Computed values

Task: estimate the r2SCAN+rVV10 on rescaled rev-vdW-DF2 geometries result for Al-terminated Al3Ta(110) with one Ta atom 4.0 Å below the surface replaced by Ge (Ge relaxes off the site) (remark: the same calculation in rev-vdW-DF2 missed its lab check on pure metals).
Answer: E_sub (Ge replacing Ta, solid Ge and Ta as references) 2.76 eV

Task: estimate the ωB97M(2)//PBE0-D3(BJ) result for the gas-phase reaction RuF5 + H2 → RuHF4 + HF (remark: not checked against measurements; oxidative addition wasn't searched).
Answer: one-step enthalpic barrier at 298 K, measured from the isolated reactants 48.1 kJ/mol

Q: What does r2SCAN+rVV10 give for a shorted capacitor of tetragonal (P4mm) PbTiO3 (001) between SrO-ended SrRuO3(001) electrodes (17 cation planes thick, ending in TiO2, cubic perovskite SrRuO3 strained to fit the film, abrupt single-domain model, with Hf in place of all the outermost cations at its top interface, polarized toward the top interface, planes counted from the interface that the polarization points away from) (remark: not checked against measurements)?
A: The mean Bader charge per cation in cation plane 7 is 2.31 e, the mean Bader charge per cation in cation plane 8 is 1.44 e, the mean Bader charge per cation in cation plane 9 is 2.31 e, the mean Bader charge per cation in cation plane 10 is 1.44 e, the mean Bader charge per cation in cation plane 11 is 2.31 e and the mean Bader charge per cation in cation plane 12 is 1.44 e.

Q: What does r2SCAN-D4/SMD//B3LYP-D4 give for the breaking of the silicon-silicon bond in Si(SiH3)2(OH)-SiH3 (a molecular model of silicon) by HF under aqueous conditions (1 further explicit water, etchant at 1 mol/L, associative path) (remark: this method missed its lab check; the change with temperature is unreliable; a lower path may exist)?
A: The per-bond log10 TST rate (rate in s⁻¹) for 1 M etchant at T = 80 °C is -9.2.

Task: estimate the r2SCAN+rVV10 result for the reaction InMe3 → InMe2* + Me* (InMe3 = trimethylindium) on amorphous Al2O3 with 7.2 OH/nm² (1.11 nm² cell) (remark: one patch of a glass that a learned potential made; the slab has a lower form).
Answer: Bader charge of the reacting Al atom at the transition state 2.60 e, Bader charge of the reacting O atom at the transition state -1.72 e, Bader charge of the reacting In atom at the transition state 1.36 e and Bader charge of the reacting C atom at the transition state -0.48 e

Task: estimate the PBE0-D3(BJ)/SMD//B3LYP-D4 with no outer waters result for the aqueous equilibrium [TiO(H2O)5]²⁺ + C2H8O7P2 ⇌ [Ti(C2H7O7P2)(OH)(H2O)3]²⁺ + 2 H2O (ligand, in any protonation state: 1-hydroxyethane-1,1-diphosphonate) (remark: not checked against measurements, and ωB97M-V/SMD's mean absolute error on binding constants is 8.1 log units).
Answer: decadic logarithm of Keq at 25 °C 5.7

Task: estimate the DFT (r2SCAN) result for Mn at the Σ13 (431)[-111] symmetric tilt grain boundary in fcc Cu (substituting for Cu, 1.02 solute atoms per nm²).
Answer: d_min(Mn-Cu) 2.55 Å, Bader charge on the manganese solute 0.79 e, Δδn (normal expansion, relative to clean GB) 0.02 Å and magnetic moment of the Mn impurity 4.15 μB

Task: estimate the rev-vdW-DF2 result for a single Au atom adsorbed on TiN(111) with a monolayer of NH in the positions the next N layer would occupy (remark: the same calculation in r2SCAN+rVV10 missed its lab check on barriers; an idealized termination).
Answer: ΔE_hop, easy direction 0.022 eV

Task: estimate the HISS result for a stack of SiO2 on 4H-SiC(11-20) (interface 1) (remark: one small model of the interface; the same calculation in HSE06 missed its lab check).
Answer: valence band offset (VBM of 4H-SiC less that of amorphous SiO2) 2.73 eV and conduction band offset (CBM of amorphous SiO2 less that of 4H-SiC) 2.14 eV

Task: estimate the r2SCAN+rVV10 result for the reaction GeH4(g) → GeH3* + H* (dissociative adsorption) at the two atoms of one dimer (bare Ge and bare Ge) on clean Ge(001)-2×1, strained by −3.0% in its plane (2.41 nm² cell).
Answer: d(Ge–Ge) at the TS (bond formed) 2.87 Å, d(H–Ge) at the TS (bond formed) 1.66 Å, transition-state interatomic distance of the Ge–H bond broken in the reaction 1.88 Å and lower bound on the magnitude of the imaginary frequency at the transition state 337 cm⁻¹

Task: estimate the DFT (r2SCAN) result for an O atom (bonded to 3 Ga at 1.84 to 1.98 Å) (the 2nd highest in coupling of 4 such) in amorphous In-Ga oxide (In:Ga = 1:5) (defect-free, quenched sample 1) (remark: such values missed their lab check; a learned potential made the glass).
Answer: ¹⁷O NMR quadrupolar coupling parameter C_Q 6.14 MHz and asymmetry parameter of the nuclear quadrupole interaction 0.28

Task: estimate the PBEsol+SOC + Landauer transport result for the Σ49 (853)[-111] symmetric tilt grain boundary in bcc Ta (remark: the same calculation in r2SCAN missed its lab check).
Answer: specific resistance (resistance × area) 0.731 fΩ m², mean electron reflection probability 56.3 % and area-normalised Landauer conductance, G/A 0.7704 ×10¹⁵ S/m²

Q: What does RPBE on r2SCAN+rVV10 geometries give for a shorted capacitor of polar (Pca21) ZrO2 (001) between Ti(0001) electrodes (8 cation planes thick, hcp Ti strained to fit the film, abrupt single-domain model, polarization counted from cubic fluorite) (remark: the same calculation in HSE06 missed its lab check; the film became distorted at an interface)?
A: The n-type SBH (polarization away from the interface) is 0.58 eV, the electron injection barrier at the electrode to which the polarization points is 0.52 eV, the hole Schottky barrier height with polarization pointing away from the interface is 3.35 eV and the hole barrier height for polarization directed toward the interface is 3.41 eV.

Task: estimate the harmonic transition-state theory on optB88-vdW//rev-vdW-DF2 result for the reaction H2* + F* → HF* + H* on Ru/Si-terminated CsCl-type RuSi(110) (remark: the same calculation in rev-vdW-DF2 missed its lab check on barriers).
Answer: log₁₀(k1/s⁻¹), forward step, per site with θ = 1 for each adsorbed reactant, T = 200 °C 1.6, log₁₀(k1/s⁻¹), forward step, per site with θ = 1 for each adsorbed reactant, T = 300 °C 3.5, log₁₀(k1/s⁻¹), forward step, per site with θ = 1 for each adsorbed reactant, T = 400 °C 4.9 and log10 of the reverse rate constant in s⁻¹ at 300 °C, per site at unit coverages 9.4

Q: What does DFT (r2SCAN) give for the Mo_i defect in sinoite (Si2ON2) (remark: the spin is unsure; a lower state may be missing)?
A: The number of unpaired electrons in the +3 charge state is 3, the number of unpaired electrons in the +2 charge state is 4, the number of unpaired electrons in the +1 charge state is 5, the number of unpaired electrons in the 0 charge state is 2, the number of unpaired electrons in the -1 charge state is 1 and the number of unpaired electrons in the -2 charge state is 0.0.

Task: estimate the r2SCAN+rVV10 result for N2O on an amorphous InGaZnO4 film surface with [OH] = 6.9 nm⁻² (coverage 0.86 per nm², intact) (remark: one small patch, and a learned potential made the glass; the surface is metastable, as it has a lower form).
Answer: closest nonbonded contact between adsorbate O and surface Ga 2.75 Å, largest N-N bond length change, adsorbed minus free molecule -0.004 Å and largest Δr(N–O) upon adsorption 0.003 Å

Task: estimate the RPBE + a Boltzmann size-effect model result for cubic Ni2ZrAl (Fm-3m, no. 225) ((111) top surface, current in that plane and perpendicular to [10-1], single crystal with fully diffuse surfaces) (remark: not checked against measurements; its bulk resistivity comes from a calculation that missed its lab check; the lattice has imaginary phonons at 295 K in one or more functionals).
Answer: 295 K resistivity of a square nanowire, 5 nm × 5 nm cross-section 81.2 micro-ohm cm, 295 K resistivity of a square nanowire, 10 nm × 10 nm cross-section 69.7 micro-ohm cm and 295 K resistivity of a square nanowire, 20 nm × 20 nm cross-section 64.3 micro-ohm cm

Task: estimate the r2SCAN+rVV10 result for HfCl4 adsorbed on a full inhibitor layer of trichloro(propyl)silane (bound by Si(nPr)Cl3 → SiC3H7* + 3 Cl*; 1.3 per nm²), less one molecule per cell, on W (110), bare (1.48 nm² cell).
Answer: shortest chlorine–tungsten distance, from the molecule to the surface 2.52 Å, shortest hafnium–tungsten distance, from the molecule to the surface 2.68 Å, precursor Hf height above the top non-hydrogen atom of the undisturbed layer -1.8 Å and q_Bader of the adsorbed molecule -0.70 e

Task: estimate the r2SCAN-D4//ωB97X-D3(BJ) result for the gas-phase dissociative electron attachment e⁻ + Rh(OAc)3 → Rh(OAc)2 + OAc⁻ (remark: not checked against measurements).
Answer: 0 K thermochemical limit for the reaction 0.19 eV

Task: estimate the r2SCAN+rVV10//rev-vdW-DF2 result for SiHCl2_ad → SiHCl_ad + Cl_ad on PtSi (011) (Si-terminated, axes b < a < c) (remark: the same calculation in rev-vdW-DF2 missed its lab check; no saddle was found on the path).
Answer: proposed-path barrier height above the adsorbed initial state 0.37 eV

Task: estimate the HSE06 on r2SCAN geometries result for an In atom (bonded to 5 O; 3.84 Å from the defect) at an O vacancy (charge +2; the missing O was bonded to 1 In and 3 Ga; nearest metals In at 2.0 Å, Ga at 2.3 Å, Ga at 2.5 Å, Ga at 2.6 Å and Ga at 2.9 Å) in amorphous In-Ga oxide (In:Ga = 1:1) (remark: such values missed their lab check, which had only other elements; a learned potential made the glass).
Answer: ¹¹⁵In NMR quadrupolar coupling parameter C_Q 279 MHz

Q: What does DD-PBE0 on HSE06 geometries give for the Fe_i defect in c-Si (charge +1, spin 3/2, about C3v symmetry, nucleus: Fe with 10 Si at 2.42 to 2.80 Å, part of the defect and with the most spin)?
A: The spin-up minus spin-down electron count in the atom's Voronoi cell is 2.517 electrons.

Q: What does r2SCAN+rVV10 give for the reaction O-H* + HfCp2Me2 → O-Hf(C5H5)2Me* + CH4 (HfCp2Me2 = bis(cyclopentadienyl)dimethylhafnium) at a full inhibitor layer of acetylacetone (enol) (bound by Hacac + OH* → C5H7O2* + H2O; 3.3 per nm²) on amorphous HfO2 with 6.7 OH/nm² (1.19 nm² cell) (remark: a surface atom is drawn up, over an unknown barrier; an unconfirmed saddle; one patch of a glass that a learned potential made)?
A: The Bader charge of the reacting O atom at the transition state is -1.30 e, the Bader charge of the reacting H atom at the transition state is 0.46 e, the Bader charge of the reacting Hf atom at the transition state is 2.26 e and the Bader charge of the reacting C atom at the transition state is -0.43 e.

Q: What does scalar-relativistic r2SCAN give for an isolated system of one neutral scandium atom and one neutral tantalum atom (lowest electronic state found, spin-unrestricted)?
A: The S² expectation value at an internuclear distance of 0.3 Å is 0.00, the S² expectation value at an internuclear distance of 0.35 Å is 0.00, the S² expectation value at an internuclear distance of 0.4 Å is 0.00, the S² expectation value at an internuclear distance of 0.45 Å is 0.00, the S² expectation value at an internuclear distance of 0.5 Å is 0.00 and the S² expectation value at an internuclear distance of 0.6 Å is 0.00.

Q: What does scalar-relativistic MP2 give for an isolated system of one neutral strontium atom and one neutral technetium atom (lowest electronic state found, relative to the separate atoms) (remark: not checked against measurements)?
A: The interaction energy at a separation of 0.45 Å is 3384.5 eV, the interaction energy at a separation of 0.5 Å is 2416.8 eV, the interaction energy at a separation of 0.6 Å is 1337.2 eV, the interaction energy at a separation of 0.7 Å is 802.6 eV, the interaction energy at a separation of 0.8 Å is 498.3 eV and the interaction energy at a separation of 0.9 Å is 309.4 eV.

Task: estimate the DFT (r2SCAN) result for a free-standing 0.46 nm thick (100) film of cubic ZrN (Fm-3m, no. 225) (2 atomic layers, 300 K, current along [001]) (remark: not checked against measurements).
Answer: width-normalised ballistic conductance for a chemical potential shift of -0.2 eV 6.41 G₀/nm, width-normalised ballistic conductance for a chemical potential shift of -0.1 eV 7.04 G₀/nm, width-normalised ballistic conductance for a chemical potential shift of +0.1 eV 7.68 G₀/nm and width-normalised ballistic conductance for a chemical potential shift of +0.2 eV 8.06 G₀/nm

Q: What does B2GP-PLYP-D3(BJ)//ωB97X-D3(BJ) give for the gas-phase dissociative ionization e⁻ + GaCl3(SMe2) → GaCl2(SMe2)⁺ + Cl + 2 e⁻ (remark: not checked against measurements)?
A: The 0 K thermochemical limit for the reaction is 10.83 eV.

Task: estimate the transition-state theory on ωB97M-V//r2SCAN+rVV10 result for the reaction O-H* + MoF6 → O-MoF5* + HF on amorphous Ta2O5 with 4.7 OH per nm² (1.27 nm² cell, gas at 10 Pa) (remark: r2SCAN+rVV10 missed its lab check on sticking probabilities; a lower path may exist; a proton moves first, over the path's highest saddle; includes a surface proton's move; one patch of a glass that a learned potential made; other bonds change too; the slab has a lower form).
Answer: log10 of the site-normalized net reaction rate in s⁻¹ at 150 °C, with competing channels neglected 4.2, log10 of the site-normalized net reaction rate in s⁻¹ at 250 °C, with competing channels neglected 4.2, log10 of the site-normalized net reaction rate in s⁻¹ at 350 °C, with competing channels neglected 3.9 and log10 of the site-normalized net reaction rate in s⁻¹ at 450 °C, with competing channels neglected 3.5

Q: What does harmonic transition-state theory on r2SCAN+rVV10//rev-vdW-DF2 give for O2* decomposition into 2 O* over O-covered, Si-terminated tetragonal MoSi2(112) (7.3 O/nm² before reaction) (1.24 nm² cell) (remark: the same calculation in rev-vdW-DF2 missed its lab check on clean surfaces' barriers; the layer has a lower arrangement that the search missed; the surface itself rearranges; counts from the reactant's rearranged layer; the top may be too high, as its layer is in a higher form than the reactant's; may include a further rebuilding of the surface; any barrier to entering the layer is left out)?
A: The log10 of the unblocked reaction probability per gas-surface encounter at 300 °C (no blocking by the layer) is 0.0.

Task: estimate the DFT (r2SCAN) result for cubic Mo (Im-3m, no. 229) (in tension along [210], other stresses relaxed).
Answer: small-strain Young's modulus 327 GPa

Task: estimate the RPBE//r2SCAN+rVV10 result for the removal of one surface atom as H2O(g) on initially bare bixbyite In2O3(111), after adsorbing 6.8 H per nm² (1.78 nm² cell) (remark: not checked against measurements; a rebuilt layer, which a real surface needn't reach; an upper bound; electrons probably enter the slab's conduction band, so it's sensitive to the cell and method).
Answer: minimum removal energy over the sites sampled, any ligands coming from the surface 0.15 eV

Task: estimate the LC-ωPBE-D3(BJ)/SMD//B3LYP-D4 result for the oxidation reaction between aqueous ethaneperoxoic acid and the silicon-germanium bond of Si(OSiH3)3-GeH3 (cluster representation of SiGe with its native oxide on top) (3 further explicit waters, etchant at 1 mol/L, multistep oxidation) (remark: this method missed its lab check; the change with temperature is unreliable; ωB97M-V's barriers for Ge and SiGe are far above those from measured etch rates).
Answer: per-bond log10 TST rate (rate in s⁻¹) for 1 M etchant at T = 80 °C -3.9